## Hf8Ta (I4/mmm, no. 139)
r²SCAN results
density of states within about 0.2 eV of the Fermi level: 1.331 states/eV per atom

## cubic perovskite Br3CsPb
HSE06@PBE results
theoretical band gap: 1.95 eV